DFT results

r²SCAN run on Ba3Lu2O7 [I4/mmm], -1% biaxial strain in the (110) plane (remark: without LO-TO splitting) finished: highest Γ-point phonon frequency = 557 cm-1
PET-OMAD-S (machine-learned potential) run on Sn2GeSi [R3m], -3% biaxial strain in the (0001) plane finished: V/N = 26.6 Å3/atom
GW (G0W0 from r2SCAN) run on hafnium disulfide [R-3m] (remark: doubtful: the step to a band edge, which was taken from another method's bands, may not hold here) finished: calculated electronic band gap = 2.18 eV; vs expt.: HfS2 (phase not stated): band gap = 1.96 eV (single crystal, 298 K, indirect, E perpendicular to c, optical transmission)
PBEsol run on Al5P2As2Sb [Imm2], at 6 GPa finished: lowest ω_opt(Γ) (< 0 if imaginary) = 46.37 cm-1, Tr(κL)/3 at 300 K = 16.44 W/m·K, average lattice thermal conductivity of the isotopically pure crystal at 300 K = 16.52 W/m·K
r2SCAN+D3(BJ)-ATM run on Cd2ZnSeTe2 [I-4m2], +2.4% shear strain between [001] and [100] finished: calculated electronic band gap = 1.10 eV
SOGGA run on C1 N1 V2 [Amm2] finished: density of states within about 0.4 eV of the Fermi energy = 0.446 states/eV per atom
PBEsol+DMFT run on MgLaNi2P2 [P-3m1] finished: max. long-lived d moment (PM state) = 0.057 μB, instantaneous d-shell moment (maximum over sites) = 0.947 μB, mass enhancement m*/m = 1.201
MACE-MPA-0 (machine-learned potential) run on Na2 O4 Si1 Sr1 [I-42m] finished: V/N = 13.7 Å3/atom
r2SCAN+rVV10 run on CSi3 [P-6m2] finished: density of states within about 0.2 eV of the Fermi energy = 0.138 states/eV per atom
r²SCAN run on Ir1 Mg1 Tl1 Zr1 [F-43m] finished: harmonic mean of the directional hole effective masses = 0.475 m₀
SevenNet-0 (machine-learned potential) run on ordered Ga0.8Al0.2As0.2Sb0.8 [R3m] (remark: without LO-TO splitting) finished: highest Γ-point phonon frequency = 285 cm-1
PET-MAD-S 1.6 (machine-learned potential) run on Al1 La3 O1 [Pm-3m], shear strain of +3.38% between the [110] and [001] directions finished: total energy per atom referenced to zero strain = 3.649 meV per atom, stress in shear = 1.348 GPa
r²SCAN run on Cd1 Pb1 Se4 Sn2 [P2/m], uniaxially strained by -0.75% along [100] (remark: without LO-TO splitting) finished: highest Γ-point phonon frequency = 154 cm-1
TPSSh run on YScO2S [P4mm] finished: calculated Eg (direct) = 4.239 eV
r2SCAN+D3(BJ) run on GeSn2S6 [R-3] finished: lowest ω_opt(Γ) (< 0 if imaginary) = 73.86 cm-1
PET-OMAD-S (machine-learned potential) run on Al6 Cu1 Ru2 [P-3m1] finished: incompressibility = 108 GPa
PBEsol+SOC run on Ca1 Cu1 Ir1 [Imma] finished: calculated electronic band gap = 0.00 eV
MACE-MPA-0 (machine-learned potential) run on Sc3HfSn2N2 [P3m1] (remark: without LO-TO splitting) finished: highest Γ-point phonon frequency = 427 cm-1
LDA run on Nb1 Sn1 Zr1 [I4/mmm], under biaxial strain of +2% in the (110) plane finished: density of states within about 0.2 eV of the Fermi energy = 0.577 states/eV per atom, total energy per atom referenced to zero strain = 16.75 meV per atom, average in-plane normal stress (+ tensile, − compressive) = 6.287 GPa
HSE06 run on Fe1 P2 Pt1 Sr1 [I-4m2] finished: elastic modulus C33 = 109.6 GPa, elastic modulus C44 = 39.91 GPa, Poisson's ratio (Voigt–Reuss–Hill average) = 0.257, vL (polycrystal) = 4.804 km/s, aggregate shear-wave velocity VS = 2.749 km/s, elastic Debye temperature θD = 349.9 K
r²SCAN run on Pb1 S3 Se1 Sn2 Zn1 [Cm] finished: ω_max(Γ) of the simulation cell = 314.8 cm-1, mixing enthalpy with respect to Cm PbSn2ZnS4 and Cm PbSn2ZnSe4 = -0.175 meV per atom
MACE-MPA-0+D3(BJ) (machine-learned potential) run on As2 Au1 K4 Rb1 [R-3m] finished: lowest ω_opt(Γ) (< 0 if imaginary) = 42.20 cm-1
PBEsol run on ordered Sc2Se1.5S0.5Te [C2] finished: calculated Eg (direct) = 0.817 eV
rev-vdW-DF2 run on Se1 Te2 [R3m], pressurized to 1.5 GPa (remark: doubtful: two programs disagree under rev-vdW-DF2) finished: Tr(κL)/3 at 300 K = 3.147 W/m·K, lattice thermal conductivity perpendicular to the c axis at 300 K = 3.950 W/m·K, c-axis component of the lattice thermal conductivity tensor at 300 K = 1.540 W/m·K, average lattice thermal conductivity of the isotopically pure crystal at 300 K = 3.188 W/m·K
HSE06 run on ordered GaP0.25As0.25Sb0.5 [Pmm2], uniaxially strained by +0.75% along [010] finished: lowest ω_opt(Γ) (< 0 if imaginary) = 60.52 cm-1
LDA run on Ag1 F4 La1 [P4/mmm] finished: lowest ω_opt(Γ) (< 0 if imaginary) = 80.35 cm-1
PBEsol run on AgIn2AlF6 [Fm-3m] finished: lowest ω_opt(Γ) (< 0 if imaginary) = -61.98 cm-1, ε∞ (isotropic average) = 3.721, orientationally averaged refractive index in the long-wavelength limit = 1.929, optical anisotropy Δn (ne − no) = 0.000
optPBE-vdW run on GaBP2 [R3m], +2% biaxial strain in the (0001) plane finished: V/N = 16.8 Å3/atom
PBEsol run on Ag2 Ga1 Lu1 Se4 [I-4] finished: V/N = 26.2 Å3/atom
PET-OMat-S (machine-learned potential) run on Hf3AgGa2 [P4/mmm] (remark: without LO-TO splitting) finished: highest Γ-point phonon frequency = 194 cm-1
r²SCAN run on BaMgS2 [Pmmn] finished: harmonic mean of the directional hole effective masses = 0.633 m₀
PET-MAD-S 1.6 (machine-learned potential) run on ordered Cd0.5Zn0.5Se0.25S0.75 [C2] finished: arithmetic mean of the Voigt and Reuss shear moduli = 23.07 GPa, E_VRH = 61.79 GPa, Poisson's ratio (Voigt–Reuss–Hill average) = 0.339, vL (polycrystal) = 4.452 km/s, aggregate shear-wave velocity VS = 2.196 km/s, elastic Debye temperature θD = 258.0 K